Simulation summary

Within r2SCAN+rVV10, the band of the twist of SiH2 bonded to I and N (mixed with the bend of NH bonded to two Si; one mode per cell) at the reacting site after the step N-H* + SiH2I2 → N-SiH2I* + HI on (0001) surface of β-Si₃N₄ bearing 6.0 NH₂ and 6.0 NH per square nanometer (supercell cross-section 1.5 nm²) (remark: the product may have lower forms) is found to have a contribution of the assigned motion to the band of 23 %. Within r2SCAN+rVV10, the band of the rock of CH3 bonded to C (mixed with the N-C stretch of CH3 bonded to N; the higher in wavenumber of 2 such; one mode per cell) at the reacting site after the step Si-H* + Hf(NEtMe)4 → Si-Hf(NEtMe)3* + HNEtMe on H-terminated Si(100)-(2×1) (one H per dimer atom) (supercell cross-section 1.2 nm²) (remark: the product may have lower forms) is found to have a contribution of the assigned motion to the band of 21 %. Within r2SCAN+rVV10, the band of the rock of CH3 bonded to N (mixed with the antisymmetric deformation of CH3 bonded to N; the highest in wavenumber of 3 such; 3 modes per cell) at the reacting site after the step Zn-O-H* + Hf(NMe2)4 → Zn-O-Hf(NMe2)3* + HNMe2 (earlier: ZnMe2 binds at O-H and loses Me as CH4, then H2O replaces the grafted group's Me with OH, releasing CH4) on hydroxylated (101) face of α-cristobalite SiO₂ with 4.9 OH nm⁻² present as single silanols (supercell cross-section 1.6 nm²) (remark: the product may have lower forms) is found to have a contribution of the assigned motion to the band of 68 %. The band of the rock of CH3 bonded to Si (the higher in wavenumber of 2 such; 3 modes per cell) at the reacting site after the step O-H* + SiMe3(NMe2) → O-SiMe3* + HNMe2 on hydroxylated m-HfO₂(-111) with 2.3 terminal and 2.3 bridging OH groups per nm² (supercell cross-section 1.3 nm²) was studied in r2SCAN+rVV10 (remark: the product may have lower forms), where its contribution of the assigned motion to the band equals 69 %.